DFT results

gaseous CdF, name: cadmium monofluoride
functional: ωB97M-V//ωB97X-D3(BJ)
contribution of cadmium 5s atomic orbitals to the molecular orbital holding the excess electron in the relaxed anion: 77 %
contribution of fluorine 2p atomic orbitals to the molecular orbital holding the excess electron in the relaxed anion: 13 %
excess-electron MO fraction outside the free atoms' occupied AO shells (optimized anion): 8 %
excess-electron orbital RMS radius (optimised anion): 2.0 Å

gaseous CdI, name: cadmium monoiodide
functional: ωB97M-V//ωB97X-D3(BJ)
contribution of cadmium 5s atomic orbitals to the molecular orbital holding the excess electron in the relaxed anion: 55 %
contribution of iodine 5p atomic orbitals to the molecular orbital holding the excess electron in the relaxed anion: 38 %
excess-electron MO fraction outside the free atoms' occupied AO shells (optimized anion): 5 %
excess-electron orbital RMS radius (optimised anion): 2.5 Å